## Dy$_{3}$WO$_{6}$(BO$_{3}$) (P6$_{3}$)
r²SCAN results
largest coupling of a longitudinal thickness vibration: 1.7 %
largest longitudinal piezoelectric strain coefficient: 4.6 pC/N
largest longitudinal piezoelectric stress coefficient: 0.71 C/m²
largest transverse coefficient e31,f of a clamped film: 0.72 C/m²
largest longitudinal piezoelectric voltage coefficient: 34.0 mV m/N
largest harvesting figure e31,f²/ε: 3.8 GPa

## La$_{3}$CuGeS$_{7}$ (P6$_{3}$)
r²SCAN results
largest coupling of a longitudinal thickness vibration: 3.1 %
largest longitudinal piezoelectric strain coefficient: 14.0 pC/N
largest longitudinal piezoelectric stress coefficient: 0.67 C/m²
largest transverse coefficient e31,f of a clamped film: 0.75 C/m²
largest longitudinal piezoelectric voltage coefficient: 84.9 mV m/N
largest harvesting figure e31,f²/ε: 3.7 GPa

## K$_{2}$AgBiCl$_{6}$ (R3)
r2SCAN+rVV10 results
largest coupling of a longitudinal thickness vibration: 6.8 %
largest longitudinal piezoelectric stress coefficient: 0.44 C/m²
hydrostatic piezoelectric coefficient: 16.4 pC/N

## ordered Cs$_{0.25}$Li$_{0.75}$Cl (I$\bar{4}$m2)
r²SCAN results
largest coupling of a longitudinal thickness vibration: 1.4 %
largest longitudinal piezoelectric strain coefficient: 5.7 pC/N
largest longitudinal piezoelectric stress coefficient: 0.17 C/m²
largest transverse coefficient e31,f of a clamped film: 0.17 C/m²
largest longitudinal piezoelectric voltage coefficient: 116.7 mV m/N
largest harvesting figure e31,f²/ε: 0.6 GPa

## rhombohedral perovskite KNbO$_{3}$
r²SCAN results
largest coupling of a longitudinal thickness vibration: 56.2 %
largest longitudinal piezoelectric stress coefficient: 7.36 C/m²

## TiPN$_{3}$ (Pmc2$_{1}$)
r²SCAN results
largest coupling of a longitudinal thickness vibration: 4.7 %
largest longitudinal piezoelectric strain coefficient: 10.1 pC/N
largest longitudinal piezoelectric stress coefficient: 1.91 C/m²
largest transverse coefficient e31,f of a clamped film: 1.17 C/m²
largest longitudinal piezoelectric voltage coefficient: 39.3 mV m/N
largest harvesting figure e31,f²/ε: 5.0 GPa

## BaTeF$_{6}$ (Fdd2)
r²SCAN results
largest coupling of a longitudinal thickness vibration: 15.6 %
largest longitudinal piezoelectric strain coefficient: 18.3 pC/N
largest longitudinal piezoelectric stress coefficient: 0.75 C/m²
largest transverse coefficient e31,f of a clamped film: 0.31 C/m²
largest longitudinal piezoelectric voltage coefficient: 226.7 mV m/N
largest harvesting figure e31,f²/ε: 1.3 GPa

## Cs3Pb2F7 (Cmc21)
r²SCAN results
largest coupling of a longitudinal thickness vibration: 5.2 %
largest longitudinal piezoelectric strain coefficient: 30.4 pC/N
largest longitudinal piezoelectric stress coefficient: 0.49 C/m²
largest transverse coefficient e31,f of a clamped film: 0.57 C/m²
largest longitudinal piezoelectric voltage coefficient: 225.0 mV m/N
largest harvesting figure e31,f²/ε: 2.8 GPa

## La$_{3}$CuGeO$_{7}$ (P6$_{3}$)
r²SCAN results
largest coupling of a longitudinal thickness vibration: 2.0 %
largest longitudinal piezoelectric strain coefficient: 11.5 pC/N
largest longitudinal piezoelectric stress coefficient: 0.89 C/m²
largest transverse coefficient e31,f of a clamped film: 0.79 C/m²
largest longitudinal piezoelectric voltage coefficient: 46.4 mV m/N
largest harvesting figure e31,f²/ε: 2.6 GPa

## CaLaN2H (R3m)
r2SCAN+rVV10 results
largest coupling of a longitudinal thickness vibration: 8.8 %
largest longitudinal piezoelectric strain coefficient: 26.8 pC/N
largest longitudinal piezoelectric stress coefficient: 2.28 C/m²
largest transverse coefficient e31,f of a clamped film: 2.74 C/m²
largest longitudinal piezoelectric voltage coefficient: 63.0 mV m/N
largest harvesting figure e31,f²/ε: 20.9 GPa

## PbGa2SiS6 (P1)
r2SCAN+rVV10 results
largest coupling of a longitudinal thickness vibration: 14.8 %
largest longitudinal piezoelectric stress coefficient: 0.97 C/m²

## Ga$_{2}$TeS$_{2}$ (I4$_{1}$md)
r2SCAN+rVV10 results
largest coupling of a longitudinal thickness vibration: 0.3 %
largest longitudinal piezoelectric strain coefficient: 2.6 pC/N
largest longitudinal piezoelectric stress coefficient: 0.10 C/m²
largest longitudinal piezoelectric voltage coefficient: 39.4 mV m/N
hydrostatic piezoelectric coefficient: 0.8 pC/N
largest piezoelectric shear coefficient: 3.5 pC/N

## NaMoO$_{2}$(AsO$_{4}$) (Pca2$_{1}$)
r²SCAN results
largest coupling of a longitudinal thickness vibration: 0.0 %
largest longitudinal piezoelectric strain coefficient: 0.5 pC/N
largest longitudinal piezoelectric stress coefficient: 0.03 C/m²
largest transverse coefficient e31,f of a clamped film: 0.04 C/m²
largest longitudinal piezoelectric voltage coefficient: 5.3 mV m/N
largest harvesting figure e31,f²/ε: 0.0 GPa

## β-GaO(OH)
r²SCAN results
largest coupling of a longitudinal thickness vibration: 11.3 %
largest longitudinal piezoelectric strain coefficient: 7.8 pC/N
largest longitudinal piezoelectric stress coefficient: 2.01 C/m²
largest transverse coefficient e31,f of a clamped film: 1.09 C/m²
largest longitudinal piezoelectric voltage coefficient: 60.5 mV m/N
largest harvesting figure e31,f²/ε: 13.0 GPa

## HoCuSnCl6 (P3)
r²SCAN results
largest coupling of a longitudinal thickness vibration: 2.4 %
largest longitudinal piezoelectric stress coefficient: 0.26 C/m²
largest transverse coefficient e31,f of a clamped film: 0.40 C/m²
largest harvesting figure e31,f²/ε: 1.4 GPa
hydrostatic piezoelectric coefficient: 6.3 pC/N
least principal strain coefficient in a field along the polar axis: 0.6 pC/N

## Na$_{4}$Al$_{3}$Ge$_{3}$O$_{12}$I (P$\bar{4}$3n)
r²SCAN results
largest coupling of a longitudinal thickness vibration: 1.8 %
largest longitudinal piezoelectric strain coefficient: 4.8 pC/N
largest longitudinal piezoelectric stress coefficient: 0.30 C/m²
largest transverse coefficient e31,f of a clamped film: 0.26 C/m²
largest longitudinal piezoelectric voltage coefficient: 95.4 mV m/N
largest harvesting figure e31,f²/ε: 1.4 GPa

## K2CdSnS4 (Pc)
r²SCAN results
largest coupling of a longitudinal thickness vibration: 9.6 %
largest longitudinal piezoelectric strain coefficient: 19.8 pC/N
largest longitudinal piezoelectric stress coefficient: 0.50 C/m²
largest transverse coefficient e31,f of a clamped film: 0.43 C/m²
largest longitudinal piezoelectric voltage coefficient: 229.0 mV m/N
largest harvesting figure e31,f²/ε: 2.2 GPa

## Li4Al3Ge3O12Cl (P-43n)
r²SCAN results
largest coupling of a longitudinal thickness vibration: 1.1 %
largest longitudinal piezoelectric strain coefficient: 2.9 pC/N
largest longitudinal piezoelectric stress coefficient: 0.24 C/m²
largest transverse coefficient e31,f of a clamped film: 0.21 C/m²
largest longitudinal piezoelectric voltage coefficient: 60.5 mV m/N
largest harvesting figure e31,f²/ε: 0.9 GPa

## zinc-blende CuCl (F-43m)
r2SCAN+rVV10 results
largest coupling of a longitudinal thickness vibration: 6.5 %
largest longitudinal piezoelectric strain coefficient: 25.5 pC/N
largest longitudinal piezoelectric stress coefficient: 0.56 C/m²
largest longitudinal piezoelectric voltage coefficient: 318.9 mV m/N
hydrostatic piezoelectric coefficient: 0.0 pC/N
largest piezoelectric shear coefficient: 44.1 pC/N

## K$_{3}$NbO$_{4}$ (Pmn2$_{1}$)
r²SCAN results
largest coupling of a longitudinal thickness vibration: 16.8 %
largest longitudinal piezoelectric strain coefficient: 49.1 pC/N
largest longitudinal piezoelectric stress coefficient: 0.56 C/m²
largest transverse coefficient e31,f of a clamped film: 0.70 C/m²
largest longitudinal piezoelectric voltage coefficient: 577.9 mV m/N
largest harvesting figure e31,f²/ε: 8.3 GPa

## Ba$_{3}$Ti$_{3}$O$_{6}$(BO$_{3}$)$_{2}$ (P31m)
r²SCAN results
largest coupling of a longitudinal thickness vibration: 37.0 %
largest longitudinal piezoelectric strain coefficient: 47.3 pC/N
largest longitudinal piezoelectric stress coefficient: 3.75 C/m²
largest transverse coefficient e31,f of a clamped film: 2.57 C/m²
largest longitudinal piezoelectric voltage coefficient: 127.6 mV m/N
largest harvesting figure e31,f²/ε: 20.5 GPa

## AlO(OH) (Pmn21)
r²SCAN results
largest coupling of a longitudinal thickness vibration: 10.4 %
largest longitudinal piezoelectric strain coefficient: 5.6 pC/N
largest longitudinal piezoelectric stress coefficient: 1.95 C/m²
largest longitudinal piezoelectric voltage coefficient: 56.0 mV m/N
hydrostatic piezoelectric coefficient: 7.0 pC/N
largest piezoelectric shear coefficient: 6.6 pC/N

## YAgTe$_{2}$ (P$\bar{4}$2$_{1}$m)
r2SCAN+rVV10 results
largest coupling of a longitudinal thickness vibration: 0.6 %
largest longitudinal piezoelectric strain coefficient: 4.0 pC/N
largest longitudinal piezoelectric stress coefficient: 0.28 C/m²
largest longitudinal piezoelectric voltage coefficient: 25.5 mV m/N
hydrostatic piezoelectric coefficient: 0.0 pC/N
largest piezoelectric shear coefficient: 14.3 pC/N

## KMg(CO$_{3}$)F (P$\bar{6}$)
r²SCAN results
largest coupling of a longitudinal thickness vibration: 1.1 %
largest longitudinal piezoelectric strain coefficient: 5.4 pC/N
largest longitudinal piezoelectric stress coefficient: 0.22 C/m²
largest longitudinal piezoelectric voltage coefficient: 99.0 mV m/N
hydrostatic piezoelectric coefficient: 0.0 pC/N
largest piezoelectric shear coefficient: 10.8 pC/N

## Na$_{2}$MgSnS$_{4}$ (I$\bar{4}$2m)
r²SCAN results
largest coupling of a longitudinal thickness vibration: 3.3 %
largest longitudinal piezoelectric strain coefficient: 19.7 pC/N
largest longitudinal piezoelectric stress coefficient: 0.32 C/m²
largest longitudinal piezoelectric voltage coefficient: 310.0 mV m/N
hydrostatic piezoelectric coefficient: 0.0 pC/N
largest piezoelectric shear coefficient: 47.9 pC/N

## NaAlS$_{2}$ (I$\bar{4}$2d)
r2SCAN+rVV10 results
largest coupling of a longitudinal thickness vibration: 8.7 %
largest longitudinal piezoelectric stress coefficient: 0.64 C/m²
largest transverse coefficient e31,f of a clamped film: 1.69 C/m²
largest harvesting figure e31,f²/ε: 31.0 GPa
hydrostatic piezoelectric coefficient: 0.0 pC/N
largest coupling of a shear thickness vibration: 48.8 %

## NaSCN (Pmn21)
r²SCAN results
largest coupling of a longitudinal thickness vibration: 1.8 %
largest longitudinal piezoelectric strain coefficient: 6.2 pC/N
largest longitudinal piezoelectric stress coefficient: 0.18 C/m²
largest transverse coefficient e31,f of a clamped film: 0.18 C/m²
largest longitudinal piezoelectric voltage coefficient: 130.4 mV m/N
largest harvesting figure e31,f²/ε: 0.7 GPa

## HoGa3(BO3)4 (R32)
r²SCAN results
largest coupling of a longitudinal thickness vibration: 2.2 %
largest longitudinal piezoelectric strain coefficient: 7.0 pC/N
largest longitudinal piezoelectric stress coefficient: 0.90 C/m²
largest transverse coefficient e31,f of a clamped film: 1.51 C/m²
largest longitudinal piezoelectric voltage coefficient: 62.7 mV m/N
largest harvesting figure e31,f²/ε: 23.5 GPa

## Rb$_{4}$Ta$_{3}$SbO$_{12}$ (C2)
r²SCAN results
largest coupling of a longitudinal thickness vibration: 0.8 %
largest longitudinal piezoelectric strain coefficient: 3.0 pC/N
largest longitudinal piezoelectric stress coefficient: 0.39 C/m²
largest transverse coefficient e31,f of a clamped film: 0.19 C/m²
largest longitudinal piezoelectric voltage coefficient: 28.0 mV m/N
largest harvesting figure e31,f²/ε: 0.4 GPa

## orthorhombic ZnCl$_{2}$
r2SCAN+rVV10 results
largest coupling of a longitudinal thickness vibration: 3.9 %
largest longitudinal piezoelectric strain coefficient: 9.4 pC/N
largest longitudinal piezoelectric stress coefficient: 0.27 C/m²
largest longitudinal piezoelectric voltage coefficient: 180.8 mV m/N
hydrostatic piezoelectric coefficient: 1.2 pC/N
largest piezoelectric shear coefficient: 18.8 pC/N

## LiAl$_{2}$Se$_{3}$I (Cm)
r2SCAN+rVV10 results
largest coupling of a longitudinal thickness vibration: 0.8 %
largest longitudinal piezoelectric strain coefficient: 4.8 pC/N
largest longitudinal piezoelectric stress coefficient: 0.17 C/m²
largest longitudinal piezoelectric voltage coefficient: 82.4 mV m/N
hydrostatic piezoelectric coefficient: 3.2 pC/N
largest piezoelectric shear coefficient: 10.9 pC/N

## AcBO3 (R3m)
r²SCAN results
largest coupling of a longitudinal thickness vibration: 20.9 %
largest longitudinal piezoelectric strain coefficient: 17.5 pC/N
largest longitudinal piezoelectric stress coefficient: 1.36 C/m²
largest longitudinal piezoelectric voltage coefficient: 153.1 mV m/N
hydrostatic piezoelectric coefficient: 18.3 pC/N
largest piezoelectric shear coefficient: 16.8 pC/N